Computed values

Zn2CdHg3S3Te3 (space group Cm); r²SCAN; density ρ 6.495 g/cm^3; nearest-neighbor distance averaged over all atoms 2.500 Å; a 7.482 Å; lattice parameter b 12.97 Å; unit-cell parameter c 7.405 Å; lattice angle β of the conventional cell 109.6 °
Cs2SnCl6 (space group Fm-3m), (111) surface, 17.3 Å film; LDA; surface formation energy 0.12 J/m2
Ru2Sb2TeS (space group P21); PET-OMat-S (machine-learned potential); Hill-averaged shear modulus GH 74.09 GPa; Young's modulus (Voigt–Reuss–Hill average) 183.6 GPa; ν (Hill average) 0.239; longitudinal wave velocity of the polycrystalline aggregate 5.174 km/s; isotropic aggregate VS 3.029 km/s; ΘD (elastic) 363.9 K
GaBAsSb (space group R3m), point defect v_{As}⁰, 28-atom simulation cell; LDA (remark: doubtful); total spin moment per cell 0.425 Bohr magnetons; maximum atom-resolved spin moment 0.050 Bohr magnetons